DFT results

- Cu6Au in R-3m: r²SCAN formation energy from the elements 0.0 eV/atom
- HfPtZn2 in Cmcm: r²SCAN formation energy from the elements -0.7 eV/atom
- CsRbS in P4/nmm: r²SCAN+rVV10 formation energy from the elements -1.2 eV/atom
- perovskite terbium manganite: r²SCAN+U formation energy from the elements -3.1 eV/atom